Calculated properties

rhombohedral ZnNiO<sub>2</sub> (R-3m) by Boltzmann equation in r2SCAN+U (remark: without scattering by spins) -> ratio of κ<sub>ph</sub> along the most conductive direction to that along the least conductive (300 K, Boltzmann equation, r²SCAN+U) 1.00, smallest eigenvalue of the κ<sub>lat</sub> tensor (r2SCAN+U, T = 300 K) 12.1 W/m-K, r2SCAN+U BTE lattice thermal conductivity κ<sub>lat</sub> at room temperature, averaged over x, y and z 12.11 W/m-K
tetragonal Mn<sub>2</sub>SnO<sub>4</sub> (P4<sub>3</sub>22) by Boltzmann equation in r2SCAN+U (remark: without scattering by spins) -> ratio of κ<sub>ph</sub> along the most conductive direction to that along the least conductive (300 K, Boltzmann equation, r²SCAN+U) 1.08, lattice thermal conductivity along the least conductive direction at room temperature (BTE, r2SCAN+U) 10.06 W/m-K, r2SCAN+U BTE lattice thermal conductivity κ<sub>lat</sub> at room temperature, averaged over x, y and z 10.33 W/m-K
CoAs2O6 (P-31m) by Boltzmann equation in r2SCAN+U (remark: without scattering by spins) -> ratio of κ<sub>ph</sub> along the most conductive direction to that along the least conductive (300 K, Boltzmann equation, r²SCAN+U) 1.92, lattice thermal conductivity along the least conductive direction at room temperature (BTE, r2SCAN+U) 12.42 W/m-K, r2SCAN+U BTE lattice thermal conductivity κ<sub>lat</sub> at room temperature, averaged over x, y and z 20.00 W/m-K, r2SCAN+U direction-averaged lattice thermal conductivity κ<sub>L</sub> for 50 nm grains at room temperature 9.8 W/m-K
MnTaO4 (P-1) by Boltzmann equation in r2SCAN+U (remark: without scattering by spins) -> ratio of κ<sub>ph</sub> along the most conductive direction to that along the least conductive (300 K, Boltzmann equation, r²SCAN+U) 2.00, lattice thermal conductivity along the least conductive direction at room temperature (BTE, r2SCAN+U) 5.53 W/m-K, r2SCAN+U BTE lattice thermal conductivity κ<sub>lat</sub> at room temperature, averaged over x, y and z 8.51 W/m-K, r2SCAN+U direction-averaged lattice thermal conductivity κ<sub>L</sub> for 20 nm grains at room temperature 3.54 W/m-K
orthorhombic Ni<sub>3</sub>(AsO<sub>4</sub>)<sub>2</sub> (Cmce) by Boltzmann equation in r2SCAN+U (remark: without scattering by spins) -> ratio of κ<sub>ph</sub> along the most conductive direction to that along the least conductive (300 K, Boltzmann equation, r²SCAN+U) 1.28, lattice thermal conductivity along the least conductive direction at room temperature (BTE, r2SCAN+U) 13.02 W/m-K, r2SCAN+U BTE lattice thermal conductivity κ<sub>lat</sub> at room temperature, averaged over x, y and z 14.84 W/m-K
triclinic CuWO<sub>4</sub> (P-1) by Boltzmann equation in r2SCAN+U (remark: without scattering by spins) -> ratio of κ<sub>ph</sub> along the most conductive direction to that along the least conductive (300 K, Boltzmann equation, r²SCAN+U) 3.24, lattice thermal conductivity along the least conductive direction at room temperature (BTE, r2SCAN+U) 2.87 W/m-K, r2SCAN+U direction-averaged lattice thermal conductivity κ<sub>L</sub> at room temperature 6.43 W/m-K
tetragonal Bi<sub>2</sub>NiO<sub>6</sub> (P4<sub>2</sub>/mnm) by Boltzmann equation in r2SCAN+U (remark: without scattering by spins) -> ratio of κ<sub>ph</sub> along the most conductive direction to that along the least conductive (300 K, Boltzmann equation, r²SCAN+U) 1.05, lattice thermal conductivity along the least conductive direction at room temperature (BTE, r2SCAN+U) 10.69 W/m-K, r2SCAN+U direction-averaged lattice thermal conductivity κ<sub>L</sub> at room temperature 10.9 W/m-K
monoclinic AgMnO<sub>2</sub> (C2/m) by Boltzmann equation in r2SCAN+U (remark: without scattering by spins) -> ratio of κ<sub>ph</sub> along the most conductive direction to that along the least conductive (300 K, Boltzmann equation, r²SCAN+U) 3.64, lattice thermal conductivity along the least conductive direction at room temperature (BTE, r2SCAN+U) 9.09 W/m-K, r2SCAN+U direction-averaged lattice thermal conductivity κ<sub>L</sub> at room temperature 23.2 W/m-K
monoclinic AgNiCo<sub>3</sub>O<sub>8</sub> (C2/m) by Boltzmann equation in r2SCAN+U (remark: without scattering by electrons or spins) -> ratio of κ<sub>ph</sub> along the most conductive direction to that along the least conductive (300 K, Boltzmann equation, r²SCAN+U) 4.84, lattice thermal conductivity along the least conductive direction at room temperature (BTE, r2SCAN+U) 4.43 W/m-K, r2SCAN+U direction-averaged lattice thermal conductivity κ<sub>L</sub> at room temperature 15.02 W/m-K
orthorhombic Cu<sub>2</sub>NiO<sub>3</sub> (Pmmn) by Boltzmann equation in r2SCAN+U (remark: without scattering by spins) -> ratio of κ<sub>ph</sub> along the most conductive direction to that along the least conductive (300 K, Boltzmann equation, r²SCAN+U) 1.63, lattice thermal conductivity along the least conductive direction at room temperature (BTE, r2SCAN+U) 15.59 W/m-K, r2SCAN+U direction-averaged lattice thermal conductivity κ<sub>L</sub> at room temperature 20.36 W/m-K
Li3Ni5O10 (P1) by Boltzmann equation in r2SCAN+U (remark: without scattering by spins) -> ratio of κ<sub>ph</sub> along the most conductive direction to that along the least conductive (300 K, Boltzmann equation, r²SCAN+U) 5.00, lattice thermal conductivity along the least conductive direction at room temperature (BTE, r2SCAN+U) 2.71 W/m-K, r2SCAN+U direction-averaged lattice thermal conductivity κ<sub>L</sub> at room temperature 9.54 W/m-K
galaxite (MnAl<sub>2</sub>O<sub>4</sub>) by Boltzmann equation in r2SCAN+U (remark: without scattering by spins) -> ratio of κ<sub>ph</sub> along the most conductive direction to that along the least conductive (300 K, Boltzmann equation, r²SCAN+U) 1.00, lattice thermal conductivity along the least conductive direction at room temperature (BTE, r2SCAN+U) 18.74 W/m-K, r2SCAN+U direction-averaged lattice thermal conductivity κ<sub>L</sub> at room temperature 18.74 W/m-K
rhombohedral NiMn<sub>2</sub>Ti<sub>3</sub>(PO<sub>4</sub>)<sub>6</sub> (R3) by Boltzmann equation in r2SCAN+U (remark: without scattering by spins) -> ratio of κ<sub>ph</sub> along the most conductive direction to that along the least conductive (300 K, Boltzmann equation, r²SCAN+U) 1.15, lattice thermal conductivity along the least conductive direction at room temperature (BTE, r2SCAN+U) 2.12 W/m-K, r2SCAN+U direction-averaged lattice thermal conductivity κ<sub>L</sub> at room temperature 2.33 W/m-K